DFT results

| compound | space group | system | functional | result |
|---|---|---|---|---|
| SbSe$_2$ | #12 | (001) in-plane biaxial strain of +3%, no out-of-plane cell relaxation | HSE06+D3 | calculated band gap 1.3 eV |
| TlHgSbBr$_6$ | #149 | - | HSE06 | energy of formation -0.7 eV/atom |
| Mg$_2$Zn$_2$S$_2$TeSe | #6 | fixed Mg$_2$Cd$_2$S$_2$TeSe cell | GGA-PBEsol | onset of strong absorption (10 per μm) 2.936 eV; reflectance at 589 nm 22.34 %; refractive index at 589 nm 2.776; extinction coefficient at 589 nm 0.204; refractive index at 193 nm 2.012; extinction coefficient at 193 nm 1.899 |
| Sr$_2$LuInTe$_4$ | #10 | at 1 GPa | HSE06 | calculated smallest direct gap 0.934 eV |
| YAlO$_3$ | #62 | - | DD-PBE0 | calculated smallest direct gap 8.015 eV |
| Zn$_5$Ir$_6$Al | #71 | - | HSE06 | density of states within about 0.4 eV of the Fermi level 0.370 states/eV per atom |
| RuH$_3$ | #221 | - | GGA-PBEsol | bulk modulus 246 GPa |
| C$_{34}$H$_{24}$O$_2$ | #15 | - | r2SCAN+D3(BJ) | energy of formation -0.1 eV/atom |
| TaCoNiAl$_5$ | #25 | - | HSE06 | volume 14 Å³/atom |
| MgCu$_2$O$_3$ | #65 | - | SCAN+rVV10 | density of states within about 0.2 eV of the Fermi level 0.362 states/eV per atom |
| Ni$_3$Ga | #139 | +0.75% uniaxial deformation along [110] | r²SCAN | mean transverse strain -0.285 % |
| CaCoNiSi$_2$ | #119 | fixed CaCoNiGe$_2$ cell | HSE06 | density of states within about 0.2 eV of the Fermi level 0.340 states/eV per atom; spin polarisation near the Fermi level 16.35 %; largest spin moment on one atom 1.492 μB |
| NbCu$_2$CoAl$_2$ | #51 | +2% uniaxial deformation along [010] | r²SCAN | volume 13 Å³/atom |
| Cs2PdH6 | Fm-3m | on the lattice of Rb2PdH6 | WC | Poisson's ratio (Hill average) 0.398; longitudinal speed of sound in a polycrystal 2.744 km/s; transverse speed of sound in a polycrystal 1.129 km/s; elastic Debye temperature 148.3 K |
| ZnCd$_3$S$_4$ | #121 | - | PET-OMat-S (machine-learned potential) | volume 25 Å³/atom |
| Sc$_2$PSe | #59 | - | PET-MAD-S 1.6 (machine-learned potential) | energy of formation -1.8 eV/atom |